Cs$_{2}$LiVI$_{6}$ (P-3m1, trigonal), ε_[0001] = +3%, uniaxial by MS0 → magnetization M 0.20 μB/atom
CaCrIrGe$_{2}$ (I-4m2, tetragonal) by HISS → magnetization M 0.62 μB/atom
Gd$_{2}$Zn$_{2}$Cu (C2/m, monoclinic) by hybrid DFT (HSE06) → magnetization M 3.08 μB/atom
Ru$_{2}$IrCo$_{3}$Ni$_{2}$ (Pmmm, orthorhombic), -0.75% (001) biaxial strain by OFR2 → magnetization M 0.76 μB/atom